First-principles data

Crystal, Symmetry, Theory, Mean interatomic distance between hafnium and its 7 nearest neighbouring atoms [Å], Mean interatomic distance between zirconium and its 7 nearest neighbouring atoms [Å]
HfZrO4, Pc, r2SCAN, 2.149, 2.165
HfZr3B4, Cm, r2SCAN, 2.576, 2.585